P-substituted Si dangling-bond center (two C and one N back-bond neighbors) near the interface of nitrided SiO2 with the (11-20) face of 4H-SiC, 0.7 Å deep in the 4H-SiC, measured from interface 2; HISS (remark: one site in one model; one charge is only metastable; the same calculation in HSE06 missed its lab check); (+2/+1) charge transition level above the VBM of 4H-SiC -0.17 eV; (0/-1) charge transition level above the VBM of 4H-SiC 4.44 eV; (0/-2) charge transition level above the VBM of 4H-SiC 4.29 eV; (-1/-2) charge transition level above the VBM of 4H-SiC 4.15 eV